First-principles data

| formula | system | theory | remark | average Al–O bond length over 2 bonds to the defect Al [Å] | total spin magnetic moment [Bohr magnetons] |
|---|---|---|---|---|---|
| α-quartz silicon dioxide | S–Al defect pair (S_O–Al_Si), C1-symmetric defect with net charge +1 | r²SCAN | the structure may be metastable in r2SCAN | 1.688 | 0 |